| Formula | Symmetry | System | Method | Maximum p-type thermoelectric figure of merit at 300 K (calculated κ$_{L}$) |
|---|---|---|---|---|
| CsCu$_{3}$O$_{2}$ | P-3m1 | temperature: 300 | derived from AMSET without the carriers' screening of phonons (r2SCAN's bands fitted to HSE06's, with spin-orbit coupling), and from the phonons' Boltzmann equation (r2SCAN+U) | 0.07 |